DFT results

Within harmonic transition-state theory on RPBE//rev-vdW-DF2, the surface reaction WHCl4(ads) + H(ads) → WCl4(ads) + H2(ads) on W(110) (remark: only an estimate, as no saddle converged) is found to have a lg(kf/s⁻¹) at 200 °C, site-normalised, unit coverages of -0.9, a lg(kf/s⁻¹) at 300 °C, site-normalised, unit coverages of 1.8, a lg(kf/s⁻¹) at 400 °C, site-normalised, unit coverages of 3.7 and a 300 °C reverse rate constant per site at unit coverages, log10(k/s⁻¹) of 9.5.

Within harmonic transition-state theory on RPBE//rev-vdW-DF2, CH3NHCH(a) → CH3NHC(a) + H(a) on the Rh(111) facet is found to have a base-10 logarithm of the forward reaction rate constant in s⁻¹ at 200 °C of 9.9, a base-10 logarithm of the forward reaction rate constant in s⁻¹ at 300 °C of 10.7, a base-10 logarithm of the forward reaction rate constant in s⁻¹ at 400 °C of 11.2 and a 300 °C reverse rate constant per site at unit coverages, log10(k/s⁻¹) of 2.9.

the reaction Ta(NH3)Cp(CO)* → TaCp(CO)* + NH3* on N-terminated ε-TaN(10-11) was studied in harmonic transition-state theory on rev-vdW-DF2 (remark: this method missed its lab check on barriers; the barrier may be far too high, as the path may not begin at the reactant's lowest pose), where its base-10 logarithm of the forward reaction rate constant in s⁻¹ at 200 °C equals 7.2, its base-10 logarithm of the forward reaction rate constant in s⁻¹ at 300 °C equals 8.4, its base-10 logarithm of the forward reaction rate constant in s⁻¹ at 400 °C equals 9.3 and its 300 °C reverse rate constant per site at unit coverages, log10(k/s⁻¹) equals 0.2.

Within harmonic transition-state theory on RPBE//rev-vdW-DF2, CH3CH(ads) → CH3(ads) + CH(ads) on γ-TiAl(110) with Al termination is found to have a base-10 logarithm of the forward reaction rate constant in s⁻¹ at 200 °C of -0.6, a base-10 logarithm of the forward reaction rate constant in s⁻¹ at 300 °C of 1.9, a base-10 logarithm of the forward reaction rate constant in s⁻¹ at 400 °C of 3.6 and a 300 °C reverse rate constant per site at unit coverages, log10(k/s⁻¹) of -1.7.

the elementary step Al(CH3)ClF* + * → Al(CH3)Cl* + F* on Al3Ta(110) with Al termination was studied in harmonic transition-state theory on r2SCAN+rVV10//rev-vdW-DF2 (remark: the same calculation in rev-vdW-DF2 missed its lab check on barriers), where its base-10 logarithm of the forward reaction rate constant in s⁻¹ at 200 °C equals 5.1, its base-10 logarithm of the forward reaction rate constant in s⁻¹ at 300 °C equals 6.6, its base-10 logarithm of the forward reaction rate constant in s⁻¹ at 400 °C equals 7.7, its 300 °C reverse rate constant per site at unit coverages, log10(k/s⁻¹) equals 13.1 and its log10 of the probability of reaction per surface impingement from the gas at 300 °C equals 0.0.

Within harmonic transition-state theory on RPBE//rev-vdW-DF2, the surface reaction MoO2I2(ads) + H(ads) → MoO2I(ads) + HI(ads) on Mo(110) (remark: no saddle, and the path may rise further) is found to have a lg(kf/s⁻¹) at 200 °C, site-normalised, unit coverages of -9.7, a lg(kf/s⁻¹) at 300 °C, site-normalised, unit coverages of -5.6 and a lg(kf/s⁻¹) at 400 °C, site-normalised, unit coverages of -2.7.

Within harmonic transition-state theory on r2SCAN+rVV10//rev-vdW-DF2, the dissociation of adsorbed Al(CH3CH(CH2)CH3)Cl into adsorbed Al(CH3CH(CH2)CH3) and adsorbed Cl on the Al-terminated RuAl(100) surface (remark: the same calculation in rev-vdW-DF2 missed its lab check on barriers) is found to have a base-10 logarithm of the forward reaction rate constant in s⁻¹ at 200 °C of 5.6, a base-10 logarithm of the forward reaction rate constant in s⁻¹ at 300 °C of 6.9, a base-10 logarithm of the forward reaction rate constant in s⁻¹ at 400 °C of 7.8 and a 300 °C reverse rate constant per site at unit coverages, log10(k/s⁻¹) of 12.0.

the reaction IrI* → Ir* + I* on Ir(111) was studied in harmonic transition-state theory on optB88-vdW//rev-vdW-DF2 (remark: the same calculation in rev-vdW-DF2 missed its lab check on barriers), where its base-10 logarithm of the forward reaction rate constant in s⁻¹ at 200 °C equals 7.6, its base-10 logarithm of the forward reaction rate constant in s⁻¹ at 300 °C equals 8.4, its base-10 logarithm of the forward reaction rate constant in s⁻¹ at 400 °C equals 9.0 and its 300 °C reverse rate constant per site at unit coverages, log10(k/s⁻¹) equals 10.8.

SiCl3N(CH3)2 dissociation into N(CH3)2 and SiCl3 on the Ni-terminated (100) surface of δ-Ni2Si (lattice axes b < a < c) was studied in harmonic transition-state theory on rev-vdW-DF2 (remark: this method missed its lab check on barriers; DFT didn't follow the whole path), where its base-10 logarithm of the forward reaction rate constant in s⁻¹ at 200 °C equals 4.1, its base-10 logarithm of the forward reaction rate constant in s⁻¹ at 300 °C equals 5.6, its base-10 logarithm of the forward reaction rate constant in s⁻¹ at 400 °C equals 6.6, its 300 °C reverse rate constant per site at unit coverages, log10(k/s⁻¹) equals 0.8 and its log10 of the probability of reaction per surface impingement from the gas at 300 °C equals -1.2.

CH3NH(a) → CH3N(a) + H(a) on the Si-terminated (111) face of TiSi2, Strukturbericht C54 was studied in harmonic transition-state theory on optB88-vdW//rev-vdW-DF2 (remark: the same calculation in rev-vdW-DF2 missed its lab check on barriers), where its base-10 logarithm of the forward reaction rate constant in s⁻¹ at 200 °C equals 4.0, its base-10 logarithm of the forward reaction rate constant in s⁻¹ at 300 °C equals 5.7, its base-10 logarithm of the forward reaction rate constant in s⁻¹ at 400 °C equals 6.8 and its 300 °C reverse rate constant per site at unit coverages, log10(k/s⁻¹) equals 4.0.

the reaction cyclo[C(CH2CH3)CCHCHCH]* → cyclo[C(CHCH3)CCHCHCH]* + H* on Ru(10-15) was studied in harmonic transition-state theory on rev-vdW-DF2 (remark: this method missed its lab check on barriers), where its base-10 logarithm of the forward reaction rate constant in s⁻¹ at 200 °C equals 9.3, its base-10 logarithm of the forward reaction rate constant in s⁻¹ at 300 °C equals 9.9, its base-10 logarithm of the forward reaction rate constant in s⁻¹ at 400 °C equals 10.4 and its 300 °C reverse rate constant per site at unit coverages, log10(k/s⁻¹) equals 6.1.

Within harmonic transition-state theory on optB88-vdW//rev-vdW-DF2, the elementary step CHCCHCHCC* → CHCCH* + CHCC* on Si-terminated IrSi(011) (b < a < c setting) (remark: the same calculation in rev-vdW-DF2 missed its lab check on barriers) is found to have a base-10 logarithm of the forward reaction rate constant in s⁻¹ at 200 °C of -5.7, a base-10 logarithm of the forward reaction rate constant in s⁻¹ at 300 °C of -2.3, a base-10 logarithm of the forward reaction rate constant in s⁻¹ at 400 °C of 0.1 and a 300 °C reverse rate constant per site at unit coverages, log10(k/s⁻¹) of 4.6.

the reaction SiFI3* → SiFI2* + I* on Si-terminated hexagonal MoSi2(10-11) was studied in harmonic transition-state theory on RPBE//rev-vdW-DF2 (remark: the reactant is unbound in this method, so this means little), where its base-10 logarithm of the forward reaction rate constant in s⁻¹ at 200 °C equals 5.9, its base-10 logarithm of the forward reaction rate constant in s⁻¹ at 300 °C equals 7.1 and its base-10 logarithm of the forward reaction rate constant in s⁻¹ at 400 °C equals 7.9.

Within harmonic transition-state theory on r2SCAN+rVV10//rev-vdW-DF2, the reaction CCCC* → 2 C2* on Al-terminated θ-CuAl2(001) (remark: the same calculation in rev-vdW-DF2 missed its lab check on barriers; the surface itself rearranges) is found to have a base-10 logarithm of the forward reaction rate constant in s⁻¹ at 200 °C of 1.2, a base-10 logarithm of the forward reaction rate constant in s⁻¹ at 300 °C of 3.3, a base-10 logarithm of the forward reaction rate constant in s⁻¹ at 400 °C of 4.8 and a 300 °C reverse rate constant per site at unit coverages, log10(k/s⁻¹) of 4.8.

Within harmonic transition-state theory on rev-vdW-DF2, the reaction Ni(CH3CH(CH2)CH3)(tmeda)Cl* → Ni(CH3C(CH2)CH3)(tmeda)Cl* + H* on Al/Ni-terminated NiAl(110) (tmeda: tetramethylethylenediamine) (remark: this method missed its lab check on barriers) is found to have a base-10 logarithm of the forward reaction rate constant in s⁻¹ at 200 °C of 1.9, a base-10 logarithm of the forward reaction rate constant in s⁻¹ at 300 °C of 3.9, a base-10 logarithm of the forward reaction rate constant in s⁻¹ at 400 °C of 5.4 and a 300 °C reverse rate constant per site at unit coverages, log10(k/s⁻¹) of 3.8.

Within harmonic transition-state theory on optB88-vdW//rev-vdW-DF2, the surface reaction SiCl4_ads → SiCl3_ads + Cl_ads on NiSi(010) terminated by both Ni and Si atoms (axis convention b < a < c) (remark: the same calculation in rev-vdW-DF2 missed its lab check on barriers) is found to have a base-10 logarithm of the forward reaction rate constant in s⁻¹ at 200 °C of 7.0, a base-10 logarithm of the forward reaction rate constant in s⁻¹ at 300 °C of 7.9, a base-10 logarithm of the forward reaction rate constant in s⁻¹ at 400 °C of 8.6, a 300 °C reverse rate constant per site at unit coverages, log10(k/s⁻¹) of -2.7 and a log10 of the probability of reaction per surface impingement from the gas at 300 °C of -3.7.